DFT results

Q: What does r2SCAN+rVV10 give for zinc blende AlN co-doped with 16.7% Ca and 8.33% V on the cation sites (0 GPa, Al36Ca8V4N48 quasirandom supercell, single configuration)?
A: The mean Bader charge of Al is 2.48 e, the mean Bader charge of V is 1.96 e, the mean Bader charge of Ca is 1.42 e and the mean Bader charge of N is -2.26 e.

Q: What does r2SCAN+rVV10 give for wurtzite Al0.67Sc0.33N with C and O substituting for 2.08% and 2.08% of the anions, respectively (0 GPa, Al32Sc16CN46O quasirandom supercell, single configuration)?
A: The mean Bader charge of Al is 2.49 e, the mean Bader charge of Sc is 1.88 e, the mean Bader charge of N is -2.29 e, the mean Bader charge of O is -1.64 e and the mean Bader charge of C is -2.84 e.

Task: estimate the r2SCAN+rVV10 result for Mg-Hf co-doped wurtzite AlN with 16.7% Mg and 16.7% Hf on the cation sites ((0001) epitaxial film, 0% biaxial strain, alloy modeled by one Al32Mg8Hf8N48 SQS).
Answer: mean Bader charge of Al 2.49 e, mean Bader charge of Mg 1.69 e, mean Bader charge of Hf 2.32 e and mean Bader charge of N -2.33 e

Q: What does r2SCAN+rVV10 give for rock salt AlN with Zn on 25% of the cation sites and Hf on 25% of the cation sites (stress-free, one quasi-random Al24Zn12Hf12N48 cell)?
A: The mean Bader charge of Al is 2.52 e, the mean Bader charge of Hf is 2.41 e, the mean Bader charge of Zn is 1.17 e and the mean Bader charge of N is -2.15 e.